ordered YAl₀.₇₅Ga₀.₂₅O₃ (P1̄) by SCAN (remark: doubtful: it includes the strain energy of another functional's geometry) => ΔE_mix vs. Pnma YGaO₃ and Pnma YAlO₃ 5.294 meV atom⁻¹